{"compound": "bare GaN(10-10) following fluorine adsorption, 8.1 × 10¹⁴ cm⁻² F added", "system": "A = 0.99 nm² per surface cell", "method": "rev-vdW-DF2//r2SCAN+rVV10", "remark": "a rebuilt layer, which a real surface needn't reach", "shift of the vacuum level from the unmodified surface (against the potential deep in the slab) [eV]": 1.67}
{"compound": "initially bare 4H-SiC(11-20), after adsorbing 1.9 H per nm²", "system": "1.07 nm² cell", "method": "rev-vdW-DF2//r2SCAN+rVV10", "remark": "r2SCAN+rVV10 missed its lab check on level shifts", "shift of the vacuum level from the unmodified surface (against the potential deep in the slab) [eV]": -0.16}
{"compound": "Ge(111)-Cl surface with 3.2 nm⁻² of additional adsorbed Cl on top of one Cl per top Ge atom", "system": "A = 1.25 nm² per surface cell", "method": "r2SCAN+rVV10", "remark": "a rebuilt layer, which a real surface needn't reach; this method missed its lab check on level shifts", "shift of the vacuum level from the unmodified surface (against the potential deep in the slab) [eV]": 0.27}
{"compound": "originally adsorbate-free diamond(100) with rows of non-buckled dimers in 2×1 order, with 7.9 O nm⁻² added by adsorption", "system": "A = 1.01 nm² per surface cell", "method": "rev-vdW-DF2//r2SCAN+rVV10", "remark": "a rebuilt layer, which a real surface needn't reach; r2SCAN+rVV10 missed its lab check on level shifts; r2SCAN+rVV10's magnetism here may be an artefact", "shift of the vacuum level from the unmodified surface (against the potential deep in the slab) [eV]": 1.73}
{"compound": "hydroxylated monoclinic ZrO2(001) with a bridging OH coverage of 7.5 per nm², in which 3.7 OH per nm² have been replaced by F", "system": "A = 1.07 nm² per surface cell", "method": "r2SCAN+rVV10", "shift of the vacuum level from the unmodified surface (against the potential deep in the slab) [eV]": 0.73}